Calculated properties

r2SCAN+rVV10 predicts that an unsupported (001) nanosheet of 4 cation layers taken from the Pbcn polymorph of GeO<sub>2</sub> (isostructural with α-PbO<sub>2</sub>) (indexed on a 4.3 × 5.3 × 4.8 Å cell, bare) (remark: not checked against measurements) has an effective coordination number (ECN) in cation layer 1 from the surface, top and bottom averaged of 4.8.
r2SCAN+rVV10 predicts that an unsupported 4-cation-layer slab model of the rutile (P42/mnm) SnO<sub>2</sub> (110) surface (2×1 cell, with 2 NH3 taken up on each face per 43 Å² cell) (remark: not checked against measurements) has an effective coordination number (ECN) in cation layer 1 from the surface, top and bottom averaged of 6.0 and an effective coordination number (ECN) in cation layer 2 from the surface, top and bottom averaged of 6.0.